First-principles data

DFT-r2SCAN predicts that ZrTiMoRh [P4mm] (remark: metallic, and in good metals electrons carry most of the heat) has a Pugh's ratio B/G of 3.92, a P-wave velocity VP of 5.32 km/s, a transverse sound velocity of 2.32 km/s, a Debye-averaged speed of sound of 2.62 km/s, a ΘD of 306 K and a minimal lattice thermal conductivity (k_min) of 0.85 W/mK.

r²SCAN+rVV10 predicts that tristrontium diantimonide [Pnma] has a V/N of 37.4 Å3/atom.

DFT-r2SCAN gives VMoNi4 [C2/m] an interband imaginary permittivity ε″ at 0.5 eV of 48, an interband imaginary permittivity ε″ at 0.75 eV of 41, an interband imaginary permittivity ε″ at 1 eV of 38, an interband imaginary permittivity ε″ at 1.25 eV of 41, an interband imaginary permittivity ε″ at 1.5 eV of 39 and an interband imaginary permittivity ε″ at 2 eV of 35.

r²SCAN+SOC gives triclinic rubidium bichromate a valence-band spin-splitting energy of 0.00 meV, a valence-band linear Rashba/Dresselhaus spin-splitting coefficient of 0.00 eV Å, a spin splitting ΔCB of 0.00 meV and a spin-splitting strength α in the conduction band of 0.00 eV Å.

DFT-r2SCAN gives HfNiP [P-6m2] a PDOS(EF) of hafnium 5d orbitals per eV per atom of Hf of 0.97, a PDOS(EF) of nickel 3d orbitals per eV per atom of Ni of 0.44 and a PDOS(EF) of phosphorus 3p orbitals per eV per atom of P of 0.081.

DFT-r2SCAN gives YCo2NiGa4 [R-3m] a plasma energy of 3.15 eV, a root-mean-square Fermi velocity of 4.00 ×10⁵ m/s, a λ × ρ0 of 21.3 ×10⁻¹⁶ Ω m², a minimum plasma frequency of 1.89 eV, a maximum Drude plasma frequency of 3.62 eV and a ρ0λ along the best axis of 16.5 ×10⁻¹⁶ Ω m².

DFT-r2SCAN gives Ca4Zn3Ga [R-3m] a bulk modulus B of 38 GPa.

DFT-HSE06 gives K2Ti(BO3)2 [R-3m] a theoretical band gap of 3.61 eV.

DFT-r2SCAN predicts that La2Au5Al5 [Pmmm] has an Al 3p electron count per atom (filled states) of 2.4 and a DOS-weighted average of E − EF over occupied Al 3p states of -3.56 eV.

DFT-r2SCAN predicts that Ag2PdF6 [P42/mnm] has an Ag 4d electron count per atom (filled states) of 9.8, a mean energy of the filled silver 4d states measured from the valence band edge of -1.03 eV, a Pd 4d electron count per atom (filled states) of 7.7, a mean energy of the filled palladium 4d states measured from the valence band edge of -3.85 eV, a F 2p electron count per atom (filled states) of 5.6 and a mean energy of the filled fluorine 2p states measured from the valence band edge of -4.15 eV.

r²SCAN+rVV10 gives V2S9 [C2/c] a D_calc of 2.80 g/cm^3.

r²SCAN+rVV10 gives C14H26N2O8 [C2] a G of 10.3 GPa, a modulus of elasticity in tension of 26.5 GPa, a Poisson's ratio σ of 0.29, a D_calc of 1.42 g/cm^3, a modulus of hydrostatic compression of 19.6 GPa and a universal anisotropic index of 1.2.

DFT-r2SCAN predicts that Ba2BiNbO6 [C2/m] has a C11 of 224 GPa, a C12 of 75.1 GPa, a C13 of 100 GPa, a C22 of 209 GPa, a C23 of 109 GPa and a C33 of 214 GPa.

DFT-r2SCAN predicts that the 119Sn Mössbauer spectrum of Ca3Au2Sn [P4/mmm] has a Sn Mössbauer isomer shift with respect to CaSnO3 or SnO2 of 2.22 mm/s, a tin quadrupole splitting Δ of 1.40 mm/s, a Vzz(Sn) of -16.9 ×10²¹ V/m² and an EFG asymmetry parameter η at the Sn site of 0.00.

r²SCAN+rVV10 predicts that Sc6GaTe5 [C2/m] has a plasma energy of 3.34 eV, a root-mean-square Fermi velocity of 4.40 ×10⁵ m/s, a λ × ρ0 of 20.1 ×10⁻¹⁶ Ω m², a minimum plasma frequency of 3.18 eV, a maximum Drude plasma frequency of 3.41 eV and a ρ0λ along the best axis of 18.8 ×10⁻¹⁶ Ω m².

DFT-r2SCAN predicts that V4AlSn [Cmmm] has a ρλ along the worst axis of 143 ×10⁻¹⁶ Ω m².